Calculated properties

According to r²SCAN+rVV10, a surface Si atom (bonded to 3 O, and to F of the adsorbate; 1.3 Å below the adsorbate-free surface's top heavy atom; one of 2 alike) beside reacted ClF3 (split into ClFO (with O from the slab, with no bond to the surface) and 2 × F (on Si)) on dried amorphous SiO2, with strained, exposed Si and 1.4 free OH per nm² (coverage 0.69 per nm²) (remark: one small patch, and a learned potential made the glass; the surface is metastable, as it has a lower form; other products may be lower) has a shortest Si-O bond distance of 1.62 Å, a longest Si–O bond length of 1.65 Å and a surface–adsorbate Si–F bond length of 1.57 Å.

At the DFT-r2SCAN level, V_Pd-V_Al divacancy in AlPd (#198) (remark: this method missed its lab check on diffusion in compounds) shows a defect formation energy (effective), E_f^eff, for the on-stoichiometry crystal at 300 °C of 3.22 eV.

According to r²SCAN+rVV10, the reaction GeH2(g) → GeH2* (addition to dangling bonds; the Ge atom bridges the two sites) at the two atoms of one dimer (bare Ge and bare Ge) on clean Ge(001)-2x1 (A = 2.56 nm² per surface cell) (remark: not checked against measurements) has a reaction energy relative to the separated reactants of -2.58 eV.

According to DFT-PBEsol, randomly distributed C interstitials in AlRh (#221) (concentration of 2.8 per 100 host sites) (remark: a cell changed shape, which a film might not allow) has an RMS atomic displacement from lattice sites of 0.11 Å, a largest principal strain against the perfect crystal at equal volume (in any cell, uncertain by up to 2 points) of 3.5 %, an average number of aluminum atoms coordinating an interstitial of 2 and an average number of rhodium atoms coordinating an interstitial of 3.9.

According to TASK on r²SCAN geometries, tetragonal SnO2 (P42/mnm) doped with 8.6×10²⁰ cm⁻³ Hf (3.12% of the Sn sites) (periodic dopants in charge state q = 0, undoped lattice parameters from r2SCAN, w/o SOC) (remark: the same calculation in HSE06 missed its lab check) has a calculated doping-induced band gap change between the host-like band edges of 0.119 eV.

At the transition-state theory on HSE06-D3(BJ)//r²SCAN+rVV10 level, the reaction N-H* + N-AlMeCl* → (N)2AlCl* + CH4 (later ligand exchange; following N-H* + AlMe2Cl → N-AlMeCl* + CH4; the grafted Al is bonded to one N and one NH2 of the surface) on AlN(10-10) with NH2 on every surface Al and H on every surface N, one per atom (A = 0.93 nm² per surface cell) (remark: r2SCAN+rVV10 missed its lab check on barriers; may be largely strain) shows a log10 of the rate constant in s⁻¹ at 100 °C of -8.8, a log10 of the rate constant in s⁻¹ at 200 °C of -4.2, a log10 of the rate constant in s⁻¹ at 300 °C of -1.2 and a log10 of the rate constant in s⁻¹ at 400 °C of 0.9.

According to ωB97M-V/SMD//B3LYP-D4, the wet-chemical oxidation of the germanium–tin bond in GeH3–SnH3 (GeSn cluster model) by aqueous peracetic acid (etchant conc. 1 M, single-step oxidation, 3 added explicit H₂O) (remark: this method missed its lab check; B3LYP-D4 and ωB97M-V disagree, so the saddle may be misplaced; probably too high, as this functional overestimates saddles with a long O-O bond) has a gas-phase electronic contribution to the activation free energy at 25 °C of 107.7 kJ/mol, a continuum solvation correction ΔΔG_solv to the free-energy barrier at 25 °C of -13.7 kJ/mol, a zero-point correction to the Gibbs free energy barrier at 25 °C of -1.4 kJ/mol, a thermal contribution to the activation enthalpy (excluding zero-point energy) at 25 °C of 3.6 kJ/mol and an entropic contribution (−TΔS‡) to the Gibbs free energy of activation at 25 °C of 42.8 kJ/mol.

According to r²SCAN-D4/SMD//B3LYP-D4 with no outer waters, the aqueous conversion of [In(C3H7NO2)(OH)(H2O)4]²⁺ (octahedral, singlet, ligand bound by 1 carboxyl O, protonated at amine N) to [In(C3H6NO2)(H2O)4]²⁺ (octahedral, singlet, ligand bound by 1 amine N and 1 carboxyl O) (balanced by liquid water; ligand, in any protonation state: β-alaninate) (remark: not checked against measurements) has a standard-state Gibbs free energy change (25 °C) of 7.3 kJ/mol.

According to PBE0-D3(BJ)//ωB97X-D3(BJ), the gas-phase dissociative electron attachment e⁻ + SnF3Cl → SnF3 + Cl⁻ (remark: not checked against measurements) has a thermochemical threshold at 0 K of -0.03 eV.

At the RPBE + transition-state theory with r²SCAN vibrations level, Al3Pd2 (#164) (Al excess of 0.2 at.%) (remark: the same calculation in r2SCAN missed its lab check on diffusion in compounds; a lower path may exist) shows an activation energy for net-transport (non-tracer) diffusion of whole formula units in the basal plane at 300 °C of 2.64 eV, a log10 of the mass-transport (not tracer) diffusion coefficient of whole formula units in cm²/s at 100 °C in the basal plane of -32.3, a log10 of the mass-transport (not tracer) diffusion coefficient of whole formula units in cm²/s at 300 °C in the basal plane of -21.1 and a log10 of the mass-transport (not tracer) diffusion coefficient of whole formula units in cm²/s at 400 °C in the basal plane of -17.6.

At the DFT-r2SCAN level, a magnesium-for-hafnium substitution (Mg_Hf) in ZrHfO4 (#7) (overall spin moment 0 μB when the defect charge is 0, 1 μB when it is -1) (remark: the same atoms are lower as another defect; one charge is never the lowest (negative U); from an extrapolated curve; such values missed their lab check) shows a Franck–Condon shift dFC in charge state 0, from the geometry of charge state -1 of 1.96 eV and a Franck–Condon shift dFC in charge state -1, from the geometry of charge state 0 of 4.00 eV.

According to rev-vdW-DF2, CH3C(C)CH3 adsorbed on the Rh(111) surface has a d_min(C–Rh), adsorbate C to surface Rh of 1.97 Å and a longest C-C bond length in the adsorbate of 1.51 Å.

At the DFT (LDA) level, a rutile (101) TiO2/ZrO2 SL (2/1 cation-layer sequence, stress-free, sp. gr. P21/c, ideal rutile axis convention) (remark: the same calculation in r2SCAN+rVV10 missed its lab check; the rutile cell can't hold a distortion that may lower it; undoped rutile TiO2 comes out much too soft) shows a soft-mode frequency ωs in the a direction of 160 cm^-1, a soft-mode frequency along the b axis of 63 cm^-1, a soft phonon frequency for polarization along c of 67 cm^-1, a soft-mode dielectric strength normalised to the sum over all polar phonons (E ∥ a) of 0.78, a b-axis soft-mode contribution normalized to the b-axis ionic dielectric constant of 0.20 and a soft-mode fraction of the ionic dielectric constant along c of 0.44.

According to r²SCAN+rVV10, a polar o-phase (Pca21) HfO2 (111) film with 5 layers of metal ions and vacuum on both sides (polar along c, each face carrying 1 HCl per 45 Å² surface cell) (remark: not checked against measurements) has a mean bond distance to the cations for 2-coordinate OH on the positively polarised face of 2.17 Å and an average Bader charge of OH coordinated to 2 cations on the positively polarized surface of -0.72 e.

At the DFT-PBEsol level, the 12-formula-unit anatase TiO2 cell containing 2 Er_Ti and 1 oxygen vacancy (V_O) (stress-free, lowest-energy arrangement identified) (remark: the same calculation in r2SCAN+rVV10 missed its lab check; the rutile cell can't hold a distortion that may lower it; these methods wrongly put other TiO2 phases below rutile) shows an energy with the rutile phase taken as zero of -68.4 meV per formula unit.

According to transition-state theory on optB88-vdW//r²SCAN+rVV10, the reaction Ru(EtCp)(dmpd) → C14H19Ru* + H* (by C-H scission; Ru(EtCp)(dmpd) = (2,4-dimethylpentadienyl)(ethylcyclopentadienyl)ruthenium) at a full inhibitor layer of butanal (bound by butanal → C4H7O* + ½ H2; 3.8 per nm²) on bare Ru(0001) surface (1.57 nm² slab cell, gas phase at 10 Pa) (remark: not checked against measurements; assumes that the H is carried off; with estimated vibrations) has a base-10 logarithm of the per-site net rate in s⁻¹ at 150 °C, assuming no competing reactions of -5.9, a base-10 logarithm of the per-site net rate in s⁻¹ at 250 °C, assuming no competing reactions of -5.0 and a base-10 logarithm of the per-site net rate in s⁻¹ at 350 °C, assuming no competing reactions of -4.4.

According to DFT-PBEsol, the fcc Cu Σ9 (11 11 -1)/(-1-11) [1-10] asymmetric tilt GB (remark: not checked against measurements) has a work of separation (W_sep) of 2.69 J/m2.

At the HISS level, a phosphorus vacancy defect (Vac_P) in zinc-blende InP (overall spin moment 1 μB when the defect charge is 0, 0 μB when it is -1) (remark: one charge is never the lowest (negative U); such values missed their lab check) shows a Franck–Condon shift dFC in charge state 0, from the geometry of charge state -1 of 0.46 eV, a HR factor, q = 0, starting at the q = -1 geometry of 50, an effective phonon frequency ħΩ for charge state 0 in the 0/-1 configuration coordinate diagram of 9 meV, a Franck–Condon shift dFC in charge state -1, from the geometry of charge state 0 of 0.53 eV, a HR factor, q = -1, starting at the q = 0 geometry of 42 and an effective phonon frequency ħΩ for charge state -1 in the 0/-1 configuration coordinate diagram of 12 meV.

According to rev-vdW-DF2//r²SCAN+rVV10, the reaction Ga* + F* + Al(CH3)3(g) → Ga(CH3)* + AlF(CH3)2(g) at a top Ga atom (originally bonded to 3 N and 3 F) on GaN(0001), with three F for every four top Ga atoms (surface area of 1.40 nm² per cell) (remark: not checked against measurements; the polar slab has an unscreened field) has a ligand uptake energy (negative = exothermic) of -1.22 eV.

At the B2GP-PLYP-D3(BJ)//ωB97X-D3(BJ) level, the dissociative attachment process e + ReOF4 → F + ReOF3⁻ in the gas phase (remark: not checked against measurements) shows a thermochemical threshold at 0 K of 1.77 eV.

At the PBE0-D3(BJ)//ωB97X-D3(BJ) level, gaseous WH2Cl2 (name: dichlorodihydridotungsten) (remark: the singlet is spin-contaminated, so the true gap is probably about twice this) shows a ΔE(triplet → singlet) excluding zero-point energy of 0.30 eV.

According to rev-vdW-DF2 on r²SCAN+rVV10 geometries, the reaction Si-N + HBr → Si-Br + H-N of one molecule with one Si-N bond in Si2N2O (amorphous) (for a single 1.72 Å bond selected for its low transition-state energy, attacked Si coordinated by 1 O and 3 N, leaving N by 3 Si at 87° and 122° to that bond) (remark: barely checked against measurements; a learned potential made the glass; probably about 0.2 eV too low, to judge by coupled cluster on molecules; the highest of 2 saddles; the attacked bond doesn't fully break) has a saddle-point energy (isolated molecule + pristine glass taken as zero) of 0.68 eV and an activation energy relative to the molecule's lowest-energy state next to the bond of 0.20 eV.

At the scalar-relativistic LDA level, an isolated pair of neutral Ni and Sb atoms (lowest electronic state found, spin-unrestricted) (remark: unlike r2SCAN's) shows a N↑ − N↓ at 2.2 Å separation of 1.

At the HSE06 on r²SCAN geometries level, an O atom (bonded to 2 In and 2 Ga; 2.46 Å from the defect) at an O vacancy holding two H (charge 0; as two H on metals; the missing O was bonded to 2 In and 1 Ga; nearest metals Ga at 1.8 Å, In at 2.3 Å, Zn at 2.8 Å, In at 2.9 Å and Zn at 3.5 Å) in amorphous InGaZnO4 cooled from the melt at 270 K/ps (remark: such values missed their lab check; a learned potential made the glass; includes a lasting rearrangement of the glass) shows an electric quadrupole coupling constant C_Q of the O-17 nucleus of 3.97 MHz.

According to RPBE//r²SCAN+rVV10, the etch step (*Si)3Si• + CH3F(g) → (*Si)3SiF + CH3(g) (the dangling bond taking F from CH3F) on H/Si(111) at a coverage of one H on every top-layer Si atom (simulation cell of 1.15 nm²) (remark: not checked against measurements) has an E_ads = E(surface + reactant) − E(surface) − E(reactant) of 0.11 eV, an energy of reaction for infinitely separated reactants and products of -0.76 eV, an energy of the adsorbed products relative to the separated reactants of -0.72 eV and a desorption energy E_des of the volatile product of -0.04 eV.

At the scalar-relativistic r²SCAN level, a neutral Ni atom interacting with a neutral Cd atom in vacuum (lowest electronic state found, positive when Cd carries the partial positive charge) shows a dipole moment μ at an interatomic distance of 2.2 Å of 0.47 D and a dipole moment μ at an interatomic distance of 2.4 Å of 0.65 D.

At the DFT-r2SCAN level, Mg substituting for Al at the (112) antiphase boundary in AlRu (#221) (fault vector 1/2[11-1], slid laterally off the ideal configuration) (remark: not checked against measurements) shows a ΔE_seg (site adjacent to the fault plane, nearest position, negative = segregation favored) of -0.596 eV.

At the r²SCAN+rVV10//rev-vdW-DF2 level, CH3CH2CH3 adsorbed on Si-terminated PtSi(011) (axes b < a < c) (remark: the same calculation in rev-vdW-DF2 missed its lab check) shows an adsorption energy ΔE_ads (exothermic negative) of -0.35 eV and a formation energy referenced to gas-phase CH4 and H2 of 1.16 eV.

At the DFT-r2SCAN level, Ta at the coincidence interface of Mo(110) with Al-terminated α-Al2O3(0001) (one solute atom per 0.77 nm², matched at 11:4 surface cells, rotated by 7.1°, Al2O3 strained by 2.4% and -3.9%) (remark: not checked against measurements; an idealized interface, with no sites tried inside the Al2O3; the cell's two interfaces act on each other across the thin layer) shows a surface segregation energy E_seg^surf relative to substitution in bulk Mo, solute on the Mo fracture surface (negative if bound) of 0.01 eV.

According to transition-state theory on rev-vdW-DF2//r²SCAN+rVV10, MoCl5 adsorbed on a full inhibitor layer of acetone (bound by acetone → C3H5O* + ½ H2; 4.6 per nm²), less one molecule per cell, on bare Mo(110) surface (1.54 nm² slab cell, gas phase at 10 Pa) (remark: not checked against measurements; the inhibitors move aside, over an unknown barrier; with estimated vibrations) has a log10(θ) at adsorption-desorption equilibrium for the intact molecule, 400 °C, reactions ignored of 0.0.

According to PBEsol ΔSCF on HSE06 geometries, an O atom (bonded to 2 Si at 1.62 to 1.65 Å with an angle of 166°; 3.3 Å from the defect's centre; 0.6 Å into the amorphous Si4O5N2 from the interface) at a Si dangling bond (backed by three Si, a centre of the Pb family) with added F (charge 0; 0.9 Å into the Si from the interface) in a stack of Si4O5N2 layer on the (001) surface of silicon (remark: atoms' shifts narrowly missed their lab check; one small model of the interface) has a change in the same atom's O 1s binding energy on introducing the defect of -0.05 eV, an initial-state term of ΔEB(O 1s) relative to the same atom in the defect-free model of -0.11 eV and a final-state component of the O 1s CLS vs. the same atom in the defect-free cell of 0.06 eV.

At the CCSD(T)//ωB97X-D3(BJ) level, the gas-phase ligand-exchange reaction Ga(CH3)3 + SiH2I2 → Ga(CH3)2I + SiH2ICH3 (remark: not checked against measurements) shows a molar reaction enthalpy ΔrH at T = 298 K of -86.4 kJ/mol.